Calculated properties

Ba8 Ca1 in I4/mmm, (100) facet, 6.4 Å film | DFT-HSE06 | density of states within about 0.2 eV of the Fermi level 1.647 states/eV per atom
I1 Np1 O1 in P4/nmm, isolated sheet, 1 layer | rVV10+SOC (remark: doubtful) | density of states within about 0.2 eV of the Fermi level 1.245 states/eV per atom
Zr2VC in P63/mmc | DFT-PBEsol | density of states within about 0.2 eV of the Fermi level 0.994 states/eV per atom | spin polarisation near the Fermi level 42.67 % | shear modulus (Hill average) 39.04 GPa | Young's modulus (Hill average) 106.7 GPa | elastic constant C11 219.1 GPa | elastic constant C12 122.3 GPa
Ba4 Cu1 Pd1 Zn2 in P-6m2, (11-20) facet, 6.7 Å film | DFT-HSE06 (remark: doubtful) | density of states within about 0.2 eV of the Fermi level 0.727 states/eV per atom
Al4 Ga4 Mg5 in I4/m, (100) facet, 7.7 Å film | DFT-HSE06 (remark: doubtful) | density of states within about 0.2 eV of the Fermi level 0.289 states/eV per atom
Al3 Pd2 Pt1 Zr3 in P-62m, (10-10) facet, 17.9 Å film | WC | density of states within about 0.2 eV of the Fermi level 0.739 states/eV per atom
Ba2 Cu1 O4 in I4/mmm, (001) facet, 19.1 Å film | mBEEF | density of states within about 0.2 eV of the Fermi level 0.507 states/eV per atom
Hf2 N2 Zr1 in R3m | DFT-HSE06 | density of states within about 0.2 eV of the Fermi level 0.419 states/eV per atom
Zr3IrRh2Zn3 in P-62m, (10-10) surface, 6.3 Å film | DFT-r2SCAN | density of states within about 0.2 eV of the Fermi level 0.651 states/eV per atom
Ta5W4Zn, (101) film, about 13 Å thick ({510} on the underlying cubic axes), with Nb for the outermost Ta | DFT-PBEsol | density of states within about 0.2 eV of the Fermi level 0.722 states/eV per atom
BaAg5Ga2 in Immm, (010) surface, 3.8 Å film | WC | density of states within about 0.2 eV of the Fermi level 0.523 states/eV per atom
Fe2 Mg1 in P6_3/mmc, (10-10) facet, 8.3 Å film | HSE12 | density of states within about 0.2 eV of the Fermi level 0.232 states/eV per atom | spin polarisation near the Fermi level 32.31 % | largest spin moment on one atom 3.216 μB